Bi2Sb2Te3 (space group #166) was studied in r²SCAN+D4, where its theoretical density equals 7.30 g/cm³, its decomposition energy ΔEd (compound minus competing phases) equals 16 meV per atom and its Fermi-level density of states equals 0.022 per eV per atom.
Within r2SCAN, Mg2Zn (space group #58) is found to have a theoretical density of 3.26 g/cm³, a decomposition energy ΔEd (compound minus competing phases) of 86 meV per atom, a cohesive energy per atom of 1.63 eV atom⁻¹ and a Fermi-level density of states of 0.34 per eV per atom.